r2SCAN meta-GGA predicts that orthorhombic Zn5Ni2La (Immm, orthorhombic) has a La 5d PDOS per atom integrated over occupied states of 2.8, an occupied La 5d band center relative to the Fermi level of -2.21 eV, a La 4f PDOS per atom integrated over occupied states of 0.2, an occupied La 4f band center relative to the Fermi level of -1.51 eV, a Ni 3d PDOS per atom integrated over occupied states of 9.0 and an occupied Ni 3d band center relative to the Fermi level of -1.80 eV.